formula & symmetry & case & method & remark & ²⁷Al isotropic hyperfine coupling constant [MHz] & ²⁷Al anisotropic hyperfine constant b (A∥ = a + 2b) [MHz] \\
\hline
sapphire (alumina) & - & Zr-Si pair (ZrAl–SiAl), charge +1, spin 1/2, about C1 symmetry, nucleus: Al with 6 O at 1.84 to 1.98 Å, 3.66 Å from the atom with the most spin & PBEsol on HSE06 geometries & this charge is never the stable one; the isotropic part lacks core polarization & 12.5 & 0.77 \\
wurtzite AlN & P63mc & Li on Al's site next to Si on Al's site, charge 0, spin 1/2, about C1 symmetry, nucleus: Al with 4 N at 1.87 to 1.91 Å, 1.89 Å from the atom with the most spin, the higher in isotropic coupling's size of 2 such & DD-PBE0 on HSE06 geometries & the isotropic part lacks core polarization & -26.4 & 1.00 \\